First-principles data

[rigid-ion Morse (force field)] Zn3Ca2O5 (space group R-3m): bulk modulus B = 149 GPa
[PET-MAD-S 1.6 (machine-learned potential)] Bi3AuCu2Ba6 (space group Immm): bulk modulus B = 28 GPa
[MACE-MPA-0 (machine-learned potential)] HfY3Mg2 (space group P4/mmm): bulk modulus B = 46 GPa
[PET-OMAD-S (machine-learned potential)] Nb2Sr2O7 (space group C2/m): bulk modulus B = 82 GPa
[r2SCAN] Pd4Ca2SiGeSb2 (space group Amm2): bulk modulus B = 91 GPa
[MACE-MPA-0+D3(BJ) (machine-learned potential)] Sr2Ag2MgO2Se2 (space group I4/mmm): bulk modulus B = 70 GPa
[PBEsol] SnAg2BaO4 (space group I222): bulk modulus B = 72 GPa
[PET-OMAD-S (machine-learned potential)] Pb5C4Ge (space group Cm): bulk modulus B = 75 GPa
[PBEsol] Zn2Cu3Sr (space group P6/mmm): bulk modulus B = 85 GPa
[HSE06] Ru2Ta (space group P63/mmc): bulk modulus B = 289 GPa
[PET-OMat-S (machine-learned potential)] InCo2B2 (space group Cmmm): bulk modulus B = 164 GPa
[HSEsol] Au3Sr2Ge (space group R-3m): bulk modulus B = 74 GPa
[PBEsol] LuSeCl (space group F-43m): bulk modulus B = 69 GPa
[PET-OMAD-S (machine-learned potential)] AgLuSrS3 (space group Cmcm): bulk modulus B = 53 GPa
[SevenNet-l3i5 (machine-learned potential)] BeCd4S5 (space group I-4m2): bulk modulus B = 59 GPa
[rVV10] ZnPSeS2 (space group P-1): bulk modulus B = 33 GPa
[PBEsol] AgTiSc (space group P4/nmm): bulk modulus B = 95 GPa
[PBEsol] W7Cr2V3 (space group Immm): bulk modulus B = 287 GPa
[PBEsol] Cs2HSeI (space group P21/m): bulk modulus B = 9 GPa
[PBEsol] MgZr3Zn2NiAl2 (space group Amm2): bulk modulus B = 117 GPa
[PET-OMAD-S (machine-learned potential)] Sc3SiTe2 (space group Immm): bulk modulus B = 71 GPa
[PBEsol] CaSnTe2 (space group P4/mmm): bulk modulus B = 44 GPa
[BEEF-vdW] TaCr2Mn (space group F-43m): bulk modulus B = 238 GPa
[PET-MAD-S 1.6 (machine-learned potential)] Nb6CN5 (space group Amm2): bulk modulus B = 258 GPa